When AgSbS2 (C2/c) is measured, the density is 5.25 g/cm³ (miargyrite, specific gravity of mineral). r2SCAN predicts that alpha-AgSbS2 (C2/c) has a density of 5.02 g/cm³, an energy above competing phases of -10 meV/atom and a cohesive energy of 3.09 eV/atom.
r2SCAN+rVV10 predicts that rhombohedral BiCuInSe4 (R-3m) has a density of 6.56 g/cm³, an energy above competing phases of 13 meV/atom, a cohesive energy of 3.33 eV/atom and a states at Fermi level of 0.19 per eV per atom.
r2SCAN gives ZrTcO4 (P-421m) a density of 5.85 g/cm³, an energy above competing phases of 59 meV/atom and a cohesive energy of 6.53 eV/atom.
r2SCAN predicts that NaRuO3 (R-3c) has a density of 5.31 g/cm³, an energy above competing phases of 40 meV/atom and a cohesive energy of 4.55 eV/atom.